r2SCAN meta-GGA gives Ac3 Bi2 Ga3 O12 (space group Ia$\bar{3}$d) a net magnetization of 0.0 μB per atom. r2SCAN meta-GGA predicts that Cl2 N1 P1 Si2 (space group P3) has a net magnetization of 0.0 μB per atom.